Computed values

Task: estimate the HISS result for the F_{O}-V_{In} associate in bixbyite In2O3 in Ia-3 (6-fold O-coordinated In site, mean distance 2.19 Å, total magnetic moment 2 μB for q = +2 and 1 μB for q = +1) (remark: the same atoms are lower as another defect).
Answer: mass-weighted displacement ΔQ between charge states +2 and +1 3.08 amu^½ Å and max. atomic displacement, +2/+1 0.17 Å